{"compound": "YClBr₂", "space_group": "#12", "method": "PET-MAD-S 1.6+D3(BJ) (machine-learned potential)", "B_0 [GPa]": 10}
{"compound": "MnP-type PdSi(110) slab", "space_group": "#62", "system": "d_slab = 7.3 Å", "method": "r2SCAN+SOC", "E_vac − E_F [eV]": 4.7}